Within r²SCAN, Ca3Zn3Ga8 [Immm] is found to have a spectral position of the reflectivity minimum of 670 nm and a reflectance at the dip of 61 %.
Within r²SCAN, Ag5 F8 [C2/m] is found to have a mean net atomic charge of Ag from Bader analysis of 1.07 e and a mean net atomic charge of F from Bader analysis of -0.67 e.
Within HSE, Cu1 O7 Ra1 Te2 [Ama2] is found to have a maximum absolute local magnetic moment on Cu (atomic-sphere integration) of 0.75 Bohr magnetons.
Al8 V1 Zn2 [C2/m] was studied in r²SCAN, where its size of the Zn NMR quadrupolar coupling CQ equals 2.66 MHz and its highest-frequency Zn NQR line equals 0.753 MHz.
Within r²SCAN, La1 N1 [Pmmn] is found to have a La 5d PDOS per atom integrated over occupied states of 1.5, a band center ε_5d − E_VBM of occupied La states of -1.65 eV, a La 4f PDOS per atom integrated over occupied states of 0.2, a band center ε_4f − E_VBM of occupied La states of -1.21 eV, a N 2p PDOS per atom integrated over occupied states of 4.0 and a band center ε_2p − E_VBM of occupied N states of -1.32 eV.
C₁₅H₁₂ClF₂N₃O₃ [P1̄] was studied in r2SCAN+rVV10 shifted to the HSE06 gap, where its n(0) equals 1.87, its ion-clamped dielectric constant equals 3.50, its real refractive index (589 nm) equals 2.00, its Δn (long-wavelength limit) equals 0.543, its optical anisotropy Δn (589 nm) equals 0.691 and its threshold energy for direct absorption of 1 per micrometer equals 2.45 eV.
Rh5 V1 [Cmmm] was studied in r²SCAN, where its electronic density of states at the Fermi level N(EF) equals 0.71 per eV per atom.
Cu1 In1 Ti3 [C2/m] was studied in r²SCAN, where its ΔHf equals -0.15 eV atom⁻¹.
Within r2SCAN+U, Cr1 F6 Rb2 Tl1 [Fm3̄m] is found to have a net magnetization of 0.00 μ_B/atom.
Within r²SCAN, Mg1 Ni1 Sc4 [F4̄3m] is found to have a net magnetization of 0.25 μ_B/atom.
Within r²SCAN, Al1 Co2 [Cmmm] is found to have a μ0M of 0.94 T and a spin polarization at the Fermi level of 14 %.
Within r²SCAN, Ba5 Bi1 In2 [I4/mcm] is found to have a (ρλ)_max (worst transport axis) of 130 ×10⁻¹⁶ Ω m² and a spin polarization of the current of 9 %.